formula, space group, system, theory, calculated energy of the lowest unoccupied state relative to the highest occupied state [eV]
Ga8Te4Se3S, P1, "Si-on-Ga substitution (site 3 of 8), 1 in 16", DFT-LDA, 0.000
HgO, P3221, "Se substituting for Hg, 1 in 12", B3LYP, 1.552